Calculated properties

Au₃InSb₂ (#63) (uniaxial [100] strain of -1%) was studied in SCAN, where its computed bandgap energy equals 0.00 eV. NbZn₂Tl (#123) was studied in PET-MAD-S 1.6 (machine-learned potential), where its elastic stiffness c44 equals 72.95 GPa, its VRH Poisson's ratio equals 0.288, its vL (polycrystal) equals 4.214 km/s, its polycrystalline transverse sound velocity equals 2.300 km/s and its Debye temperature from elastic wave velocities equals 295.8 K. CaSn₂Te₃ (#71) was studied in r2SCAN meta-GGA, where its bulk modulus B equals 43 GPa. Mg2AgO6I (R3) (R3 order with 62% unlike pairs) was studied in r2SCAN meta-GGA, where its DOS within ~0.4 eV of EF equals 0.215 states/eV per atom and its ΔE relative to the R3 ordered structure (100% unlike pairs) equals 109.7 meV atom⁻¹. Within MGGAC, Sc3Al2N5 (I-4m2) is found to have a hole effective mass (harmonic mean over directions) of 1.944 m_0. Within DFT-LDA, CoNiAlSi₂ (#6) (remark: doubtful: it includes the strain energy of another functional's geometry) is found to have a total energy with respect to the P2/c-ordered phase of 1.766 meV atom⁻¹. Zn₄STe₃ (#156) was studied in r2SCAN meta-GGA, where its me* equals 0.17 m_0. Within DFT (PBEsol), KGaTe₂ (#122) is found to have a heat of formation of -0.62 eV/atom. Within DFT (PBEsol), LuZnPO (#166) (uniaxial [0001] strain of -1.2%) is found to have a computed bandgap energy of 1.02 eV. Ti₄RuFe₃ (#139) (under an applied pressure of 6 GPa) was studied in v2-sregTM (remark: doubtful: the average over energy may be far from the value at the Fermi level itself, and can even change the other way), where its DOS within ~0.4 eV of EF equals 0.338 states/eV per atom. Within HSEsol, AuScTe2 (I-42d) (on the lattice of AgScTe2) is found to have a computed bandgap energy of 1.69 eV. WC₂ (#166) was studied in r2SCAN meta-GGA, where its elastic stiffness c13 equals 265.4 GPa, its elastic stiffness c33 equals 588.6 GPa, its elastic stiffness c44 equals 55.98 GPa, its VRH Poisson's ratio equals 0.349, its vL (polycrystal) equals 6.464 km/s and its polycrystalline transverse sound velocity equals 3.110 km/s.